| Formula | Symmetry | System | Method | Remark | Result |
|---|---|---|---|---|---|
| Sc<sub>5</sub>GeTe<sub>5</sub> | C2/m | - | PET-MAD-S 1.6 (machine-learned potential) | - | bulk modulus 51 GPa |
| ScZr4Cu | P4/mmm | - | OFR2 | - | density of states within about 0.2 eV of the Fermi level 1.229 states/eV per atom |
| MgPt<sub>2</sub>Al | P4/mmm | (110) surface plane, slab thickness = 8.2 Å | HSE12s+SOC | - | density of states within about 0.2 eV of the Fermi level 0.344 states/eV per atom |
| CrIr<sub>5</sub> | Amm2 | neutral Cr vacancy, 36-site supercell, μ_Cr at the Cr-rich limit | mBEEF | doubtful: it includes the strain energy of another functional's geometry | defect formation energy 2.57 eV |
| Sc<sub>2</sub>Ge<sub>2</sub>O<sub>7</sub> | P2<sub>1</sub>/c | - | DFT (PBEsol) | - | volume 12.3 Å³/atom |
| LaPdAuIn | R3m | - | r2SCAN meta-GGA | - | density of states within about 0.4 eV of the Fermi level 0.542 states/eV per atom |
| BaPd2Al | R-3m | Ga substituting for Al, 1 in 8 | r2SCAN+rVV10 | - | density of states within about 0.4 eV of the Fermi level 0.430 states/eV per atom |
| BiSc2NaO6 | R3 | neutral Na-on-Bi antisite, supercell size: 40 atoms | DFT (PBEsol) | - | net spin moment of the cell 4 μB; largest spin moment on one atom 0.602 μB |